Computed values

hcp Cu (P63/mmc), +1.2% biaxial strain in the (11-20) plane by ADP (force field) (remark: without LO-TO splitting) => highest phonon wavenumber at q = 0 (without LO–TO splitting) 249 1/cm